Task: estimate the GGA-PBE result for ordered Ta0.5Nb0.5N [C2].
Answer: mean distance from the N site to its 6 nearest neighbours 2.239 Å